Computed values

crystal & system & functional & remark & core-electron binding energy shift ΔCEBE of O 1s from the O mean in the defect-free film [eV] \\
\hline
amorphous InGaZnO$_4$ quenched at 270 K/ps & O atom (neighbours Zn at 1.90 Å (which has 5 O), Zn at 1.95 Å (4 O), Ga at 2.03 Å (6 O), In at 2.14 Å (6 O); 2.55 Å from the defect) at interstitial H (charge -1; as H on metal; nearest metals In at 1.8 Å, Zn at 2.0 Å, Zn at 2.5 Å, Ga at 3.2 Å and Zn at 3.2 Å) & HSE06 ΔSCF on r²SCAN geometries & not checked against measurements; a learned potential made the glass; usually not the lowest form at this charge; includes a lasting rearrangement of the glass; without the cell's charged background, about 0.2 eV higher per unit of positive charge & -0.89 \\